{"compound": "Al2Ga3P3As2", "space_group": "Imm2, no. 44", "method": "PBEsol", "formation energy per atom [eV per atom]": -0.4}
{"compound": "AlB2-type ScB2", "measured": "formation enthalpy -63.3 kcal/mol (298 K)", "method": "PBEsol", "formation energy per atom [eV per atom]": -0.9}